Computed values

We ran r2SCAN+rVV10 on wz-AlN:In,Y with 12.5% In and 12.5% Y as percentages of all cation sites (no applied stress, one SQS realization with cell contents Al36In6Y6N48) and found that its piezoelectrically stiffened longitudinal sound velocity along the c axis is 8.70 km s⁻¹.
We ran LDA on wz-AlN:Zn,Ti with 16.7% Zn and 16.7% Ti as percentages of all cation sites ((0001) film, +1% biaxial strain, one Al32Zn8Ti8N48 SQS) (remark: not checked against measurements) and found that its piezoelectrically stiffened longitudinal sound velocity along the c axis is 8.64 km s⁻¹.
When cation-deficient wurtzite Zn0.67Mg0.33O with 4.17% of cation sites vacant to compensate Zr on 4.17% of cation sites (no applied stress, one SQS realization with cell contents Zn28Mg16Zr2O48) is calculated with r2SCAN+rVV10 (remark: not checked against measurements), the piezoelectrically stiffened longitudinal sound velocity along the c axis is 5.65 km s⁻¹.
When wz-AlN:Ca,Sn with 4.17% Ca and 4.17% Sn as percentages of all cation sites (no applied stress, one SQS realization with cell contents Al44Ca2Sn2N48) is calculated with HSE06, the piezoelectrically stiffened longitudinal sound velocity along the c axis is 10.34 km s⁻¹.
We ran LDA on wurtzite GaN with Ca on 4.17% of the cation sites and Nb on 2.08% of the cation sites (stress-free, one quasi-random Ga45Ca2NbN48 cell) (remark: not checked against measurements) and found that its piezoelectrically stiffened longitudinal sound velocity along the c axis is 7.77 km s⁻¹.
We ran PBEsol on wz-AlN:Mg,Si with 4.17% Mg and 4.17% Si as percentages of all cation sites (no applied stress, one SQS realization with cell contents Al44Mg2Si2N48) and found that its piezoelectrically stiffened longitudinal sound velocity along the c axis is 10.77 km s⁻¹.
When wurtzite AlN with La on 25% of the cation sites, with the dopants confined to every second basal plane (stress-free, Al36La12N48 cell) is calculated with r2SCAN+rVV10, the piezoelectrically stiffened longitudinal sound velocity along the c axis is 7.89 km s⁻¹.
We ran r2SCAN+rVV10 on wurtzite GaN alloyed with B at 4.17% of the cation sites ((0001) film, +1% biaxial strain, one Ga46B2N48 SQS) (remark: not checked against measurements) and found that its piezoelectrically stiffened longitudinal sound velocity along the c axis is 8.16 km s⁻¹.
When wurtzite GaN alloyed with Sc at 33.3% of the cation sites ((0001) film, -1% biaxial strain, one Ga32Sc16N48 SQS) is calculated with LDA (remark: not checked against measurements), the piezoelectrically stiffened longitudinal sound velocity along the c axis is 7.22 km s⁻¹.
We ran HSE06 on wurtzite GaN alloyed with B at 20.8% of the cation sites (no applied stress, one SQS realization with cell contents Ga38B10N48) (remark: not checked against measurements) and found that its piezoelectrically stiffened longitudinal sound velocity along the c axis is 8.47 km s⁻¹.
When wz-AlN:Ca,Si with 8.33% Ca and 8.33% Si as percentages of all cation sites ((0001) film, -1% biaxial strain, one Al40Ca4Si4N48 SQS) is calculated with r²SCAN (remark: not checked against measurements), the piezoelectrically stiffened longitudinal sound velocity along the c axis is 10.67 km s⁻¹.
When wurtzite-type GaN substituted with beryllium on 6.25% of the cation sites and compensating nitrogen vacancies on 2.08% of the nitrogen sites (no applied stress, one SQS realization with cell contents Ga45Be3N47) is calculated with PBEsol (remark: not checked against measurements), the piezoelectrically stiffened longitudinal sound velocity along the c axis is 7.91 km s⁻¹.